DFT results

[r2SCAN+rVV10//rev-vdW-DF2] AlCp adsorbed on Al-terminated Al3Ta(110) (remark: the same calculation in rev-vdW-DF2 missed its lab check on binding energies): ΔG_ads (harmonic approximation, 200 °C, 10 Pa) = -0.43 eV, ΔG_ads (harmonic approximation, 300 °C, 10 Pa) = -0.18 eV, ΔG_ads (harmonic approximation, 400 °C, 10 Pa) = 0.06 eV
[rev-vdW-DF2] H₂ on a C54 TiSi₂(131) surface terminated by both Si and Ti atoms (indexed with a < b < c) (remark: this method missed its lab check on binding energies): ΔG_ads (harmonic approximation, 200 °C, 10 Pa) = 0.53 eV, ΔG_ads (harmonic approximation, 300 °C, 10 Pa) = 0.70 eV, ΔG_ads (harmonic approximation, 400 °C, 10 Pa) = 0.88 eV
[RPBE//rev-vdW-DF2] Al(CH₂CHCH₂)Cl₂ on the Al/Rh-terminated (110) surface of RhAl (remark: the same calculation in rev-vdW-DF2 missed its lab check on binding energies): ΔG_ads (harmonic approximation, 200 °C, 10 Pa) = 0.40 eV, ΔG_ads (harmonic approximation, 300 °C, 10 Pa) = 0.70 eV, ΔG_ads (harmonic approximation, 400 °C, 10 Pa) = 1.00 eV
[RPBE//rev-vdW-DF2] O2 adsorbed on Ni(111) (remark: the same calculation in rev-vdW-DF2 missed its lab check on binding energies): ΔG_ads (harmonic approximation, 200 °C, 10 Pa) = 0.30 eV, ΔG_ads (harmonic approximation, 300 °C, 10 Pa) = 0.54 eV, ΔG_ads (harmonic approximation, 400 °C, 10 Pa) = 0.79 eV
[optB88-vdW//rev-vdW-DF2] Al(CH₃CH(CH₂)CH₃)3 adsorbed on the Al-terminated Al₃Ti(110) surface (remark: the same calculation in rev-vdW-DF2 missed its lab check on binding energies): ΔG_ads (harmonic approximation, 200 °C, 10 Pa) = 0.30 eV, ΔG_ads (harmonic approximation, 300 °C, 10 Pa) = 0.61 eV, ΔG_ads (harmonic approximation, 400 °C, 10 Pa) = 0.91 eV
[optB88-vdW//rev-vdW-DF2] Ni(CH₂CHCH₂)₂ on the Al/Ni-terminated (110) surface of NiAl (remark: the same calculation in rev-vdW-DF2 missed its lab check on binding energies): ΔG_ads (harmonic approximation, 200 °C, 10 Pa) = 0.34 eV, ΔG_ads (harmonic approximation, 300 °C, 10 Pa) = 0.62 eV, ΔG_ads (harmonic approximation, 400 °C, 10 Pa) = 0.90 eV
[r2SCAN+rVV10//rev-vdW-DF2] cyclo[CH(SiCl3)CHCHCHCH] adsorbed on Si-terminated ZrSi2(021) (axes c < a < b) (remark: the same calculation in rev-vdW-DF2 missed its lab check on binding energies): ΔG_ads (harmonic approximation, 200 °C, 10 Pa) = -0.18 eV, ΔG_ads (harmonic approximation, 300 °C, 10 Pa) = 0.12 eV, ΔG_ads (harmonic approximation, 400 °C, 10 Pa) = 0.43 eV
[r2SCAN+rVV10//rev-vdW-DF2] adsorbed C₂H₂ on the Si-terminated (011) facet of IrSi (axes chosen so that b < a < c) (remark: the same calculation in rev-vdW-DF2 missed its lab check on binding energies): ΔG_ads (harmonic approximation, 200 °C, 10 Pa) = -1.28 eV, ΔG_ads (harmonic approximation, 300 °C, 10 Pa) = -1.01 eV, ΔG_ads (harmonic approximation, 400 °C, 10 Pa) = -0.75 eV
[r2SCAN+rVV10//rev-vdW-DF2] TiI4 adsorbed on Si-terminated TiSi(210) (axes b < c < a) (remark: the same calculation in rev-vdW-DF2 missed its lab check on binding energies): ΔG_ads (harmonic approximation, 200 °C, 10 Pa) = -1.68 eV, ΔG_ads (harmonic approximation, 300 °C, 10 Pa) = -1.40 eV, ΔG_ads (harmonic approximation, 400 °C, 10 Pa) = -1.13 eV
[optB88-vdW//rev-vdW-DF2] CH₃NCH₂ on the Ni/Si-terminated NiSi(010) surface (b < a < c setting) (remark: the same calculation in rev-vdW-DF2 missed its lab check on binding energies): ΔG_ads (harmonic approximation, 200 °C, 10 Pa) = -1.02 eV, ΔG_ads (harmonic approximation, 300 °C, 10 Pa) = -0.74 eV, ΔG_ads (harmonic approximation, 400 °C, 10 Pa) = -0.46 eV
[rev-vdW-DF2] CO on Al-terminated RuAl(100) (remark: this method missed its lab check on binding energies): ΔG_ads (harmonic approximation, 200 °C, 10 Pa) = 0.24 eV, ΔG_ads (harmonic approximation, 300 °C, 10 Pa) = 0.46 eV, ΔG_ads (harmonic approximation, 400 °C, 10 Pa) = 0.68 eV
[r2SCAN+rVV10//rev-vdW-DF2] HI adsorbate on Cu(111) (remark: the same calculation in rev-vdW-DF2 missed its lab check on binding energies): ΔG_ads (harmonic approximation, 200 °C, 10 Pa) = 0.53 eV, ΔG_ads (harmonic approximation, 300 °C, 10 Pa) = 0.73 eV, ΔG_ads (harmonic approximation, 400 °C, 10 Pa) = 0.93 eV
[optB88-vdW//rev-vdW-DF2] CH₃CH₂CH₃ on Al-terminated gamma-TiAl(110) (remark: the same calculation in rev-vdW-DF2 missed its lab check on binding energies): ΔG_ads (harmonic approximation, 200 °C, 10 Pa) = 0.74 eV, ΔG_ads (harmonic approximation, 300 °C, 10 Pa) = 0.95 eV, ΔG_ads (harmonic approximation, 400 °C, 10 Pa) = 1.16 eV
[optB88-vdW//rev-vdW-DF2] AlCl3 adsorbed on Mo(321) (remark: the same calculation in rev-vdW-DF2 missed its lab check on binding energies; some starts fell apart, so it may be short-lived): ΔG_ads (harmonic approximation, 200 °C, 10 Pa) = -2.16 eV, ΔG_ads (harmonic approximation, 300 °C, 10 Pa) = -1.90 eV, ΔG_ads (harmonic approximation, 400 °C, 10 Pa) = -1.65 eV
[rev-vdW-DF2] AlCl3 adsorbed on Al/Co-terminated CoAl(110) (remark: this method missed its lab check on binding energies; some starts fell apart, so it may be short-lived): ΔG_ads (harmonic approximation, 200 °C, 10 Pa) = -0.72 eV, ΔG_ads (harmonic approximation, 300 °C, 10 Pa) = -0.48 eV, ΔG_ads (harmonic approximation, 400 °C, 10 Pa) = -0.24 eV
[r2SCAN+rVV10//rev-vdW-DF2] RuF₄ adsorbed on CsCl-type RuSi(110) with Ru/Si termination (remark: the same calculation in rev-vdW-DF2 missed its lab check on binding energies): ΔG_ads (harmonic approximation, 200 °C, 10 Pa) = -1.96 eV, ΔG_ads (harmonic approximation, 300 °C, 10 Pa) = -1.66 eV, ΔG_ads (harmonic approximation, 400 °C, 10 Pa) = -1.36 eV
[optB88-vdW//rev-vdW-DF2] cyclo[CH(SiI₃)CHCHCHCH] adsorbate on the Si-terminated (101̄2) surface of TaSi₂ (remark: the same calculation in rev-vdW-DF2 missed its lab check on binding energies): ΔG_ads (harmonic approximation, 200 °C, 10 Pa) = 0.12 eV, ΔG_ads (harmonic approximation, 300 °C, 10 Pa) = 0.45 eV, ΔG_ads (harmonic approximation, 400 °C, 10 Pa) = 0.78 eV
[optB88-vdW//rev-vdW-DF2] AlBr2I adsorbed on Al/Sc-terminated Al3Sc(111) (remark: the same calculation in rev-vdW-DF2 missed its lab check on binding energies; some starts fell apart, so it may be short-lived): ΔG_ads (harmonic approximation, 200 °C, 10 Pa) = -0.96 eV, ΔG_ads (harmonic approximation, 300 °C, 10 Pa) = -0.70 eV, ΔG_ads (harmonic approximation, 400 °C, 10 Pa) = -0.44 eV
[rev-vdW-DF2] NbBr₅ on Si-terminated NbSi₂(101̄2) (remark: this method missed its lab check on binding energies; some starts fell apart, so it may be short-lived): ΔG_ads (harmonic approximation, 200 °C, 10 Pa) = -1.45 eV, ΔG_ads (harmonic approximation, 300 °C, 10 Pa) = -1.17 eV, ΔG_ads (harmonic approximation, 400 °C, 10 Pa) = -0.88 eV
[optB88-vdW//rev-vdW-DF2] Zn(C2H5)2 adsorbed on Ir(111) (remark: the same calculation in rev-vdW-DF2 missed its lab check on binding energies; some starts fell apart, so it may be short-lived): ΔG_ads (harmonic approximation, 200 °C, 10 Pa) = -0.41 eV, ΔG_ads (harmonic approximation, 300 °C, 10 Pa) = -0.12 eV, ΔG_ads (harmonic approximation, 400 °C, 10 Pa) = 0.17 eV
[rev-vdW-DF2] AlH2(acac) adsorbed on Ru(0001), acac: acetylacetonate (remark: this method missed its lab check on binding energies): ΔG_ads (harmonic approximation, 200 °C, 10 Pa) = -2.05 eV, ΔG_ads (harmonic approximation, 300 °C, 10 Pa) = -1.76 eV, ΔG_ads (harmonic approximation, 400 °C, 10 Pa) = -1.48 eV
[r2SCAN+rVV10//rev-vdW-DF2] CH₃CH₂CH₃ on Ni-terminated delta-Ni₂Si(100) (axes b < a < c) (remark: the same calculation in rev-vdW-DF2 missed its lab check on binding energies): ΔG_ads (harmonic approximation, 200 °C, 10 Pa) = 0.44 eV, ΔG_ads (harmonic approximation, 300 °C, 10 Pa) = 0.67 eV, ΔG_ads (harmonic approximation, 400 °C, 10 Pa) = 0.90 eV
[rev-vdW-DF2] Al(N(CH3)2)2(Me-amd) adsorbed on Al-terminated θ-CuAl2(001), Me-amd: N,N'-dimethylacetamidinate (remark: this method missed its lab check on binding energies): ΔG_ads (harmonic approximation, 200 °C, 10 Pa) = -0.61 eV, ΔG_ads (harmonic approximation, 300 °C, 10 Pa) = -0.20 eV, ΔG_ads (harmonic approximation, 400 °C, 10 Pa) = 0.21 eV
[r2SCAN+rVV10//rev-vdW-DF2] CO adsorbed on Si-terminated Mo3Si(110) (remark: the same calculation in rev-vdW-DF2 missed its lab check on binding energies): ΔG_ads (harmonic approximation, 200 °C, 10 Pa) = -0.56 eV, ΔG_ads (harmonic approximation, 300 °C, 10 Pa) = -0.33 eV, ΔG_ads (harmonic approximation, 400 °C, 10 Pa) = -0.11 eV
[r2SCAN+rVV10//rev-vdW-DF2] Pt(MeCp)(CH3)3 adsorbed on Pt(111) (remark: the same calculation in rev-vdW-DF2 missed its lab check on binding energies): ΔG_ads (harmonic approximation, 200 °C, 10 Pa) = -0.43 eV, ΔG_ads (harmonic approximation, 300 °C, 10 Pa) = -0.13 eV, ΔG_ads (harmonic approximation, 400 °C, 10 Pa) = 0.17 eV
[r2SCAN+rVV10//rev-vdW-DF2] cyclo[C(CH₃)(SiI₃)CHCHCHCH] on Si-terminated PtSi(011) (axes b < a < c) (remark: the same calculation in rev-vdW-DF2 missed its lab check on binding energies): ΔG_ads (harmonic approximation, 200 °C, 10 Pa) = -0.68 eV, ΔG_ads (harmonic approximation, 300 °C, 10 Pa) = -0.35 eV, ΔG_ads (harmonic approximation, 400 °C, 10 Pa) = -0.02 eV
[RPBE//rev-vdW-DF2] CH₃Cl* on Si-terminated HfSi(210) (cell axes b < c < a) (remark: the same calculation in rev-vdW-DF2 missed its lab check on binding energies): ΔG_ads (harmonic approximation, 200 °C, 10 Pa) = 0.87 eV, ΔG_ads (harmonic approximation, 300 °C, 10 Pa) = 1.08 eV, ΔG_ads (harmonic approximation, 400 °C, 10 Pa) = 1.30 eV
[RPBE//rev-vdW-DF2] TiBr4 adsorbed on N/Ti-terminated TiN(100) (remark: the same calculation in rev-vdW-DF2 missed its lab check on binding energies): ΔG_ads (harmonic approximation, 200 °C, 10 Pa) = -0.51 eV, ΔG_ads (harmonic approximation, 300 °C, 10 Pa) = -0.22 eV, ΔG_ads (harmonic approximation, 400 °C, 10 Pa) = 0.06 eV
[optB88-vdW//rev-vdW-DF2] cyclo[CH₂CH₂CH₂CH₂CH₂](ads) on RhSi(011) (Si-terminated, MnP prototype, b < a < c) (remark: the same calculation in rev-vdW-DF2 missed its lab check on binding energies): ΔG_ads (harmonic approximation, 200 °C, 10 Pa) = 0.57 eV, ΔG_ads (harmonic approximation, 300 °C, 10 Pa) = 0.81 eV, ΔG_ads (harmonic approximation, 400 °C, 10 Pa) = 1.04 eV
[optB88-vdW//rev-vdW-DF2] CH3CHNH adsorbed on Rh(111) (remark: the same calculation in rev-vdW-DF2 missed its lab check on binding energies): ΔG_ads (harmonic approximation, 200 °C, 10 Pa) = -0.22 eV, ΔG_ads (harmonic approximation, 300 °C, 10 Pa) = 0.06 eV, ΔG_ads (harmonic approximation, 400 °C, 10 Pa) = 0.33 eV
[r2SCAN+rVV10//rev-vdW-DF2] MoO₂Cl₂ on a tetragonal MoSi₂(110) surface terminated by both Mo and Si atoms (remark: the same calculation in rev-vdW-DF2 missed its lab check on binding energies): ΔG_ads (harmonic approximation, 200 °C, 10 Pa) = -2.47 eV, ΔG_ads (harmonic approximation, 300 °C, 10 Pa) = -2.18 eV, ΔG_ads (harmonic approximation, 400 °C, 10 Pa) = -1.88 eV